First-principles data

DFT-PBEsol gives Mg2SiO4 [No. 164] (-1.6% biaxial strain in the (0001) plane) a calculated lowest direct bandgap of 4.801 eV. Measurements on unstrained Mg2SiO4 (forsterite, Pnma) find a band gap of 8.7 eV (300 K, normal-incidence specular reflectance). WC predicts that SrLaAlO4 [No. 107] (remark: doubtful) has a reciprocal of the direction-averaged inverse hole effective mass of 1.727 m_e.